Co6PdNi (Pmm2, no. 25) by DFT-LDA → magnetic moment 1.32 μ_B/atom
In6N5As (P31m, no. 157), -1.6% uniaxial deformation along [11-20] by PET-OMAD-S (machine-learned potential) → V/N 17.1 A^3/atom
BaTeCl (C2/m, no. 12) by DFT (r2SCAN) → formation energy from the elements -2.15 eV per atom
MnZr3O (Cmcm, no. 63) by DFT (r2SCAN) → V/N 16.1 A^3/atom
Ba3SrZn3F14 (P31m, no. 157) by TM (remark: doubtful: it includes the strain energy of another functional's geometry) → formation energy from the elements -3.32 eV per atom
Co2AgPd (P2_1/m, no. 11) by DFT (PBEsol) → calculated density 10.45 g/cm3, mean distance to the closest neighbouring atom 2.502 Å, cell length a 4.592 Å, cell parameter along the b axis 2.668 Å, lattice parameter c 8.798 Å, interaxial angle β in the conventional cell 101.6 °
Hf2NbC2N (Imm2, no. 44) by hybrid DFT (HSE06) → theoretical E_g 0.00 eV
YbPt (Pm-3m, no. 221), ε_biax = +1.2% in the (111) plane by DFT (r2SCAN) (remark: doubtful: the average over energy may be far from the value at the Fermi level itself, and can even change the other way) → D(E) averaged from about 0.2 eV below to about 0.2 eV above E_F 9.555 states/eV per atom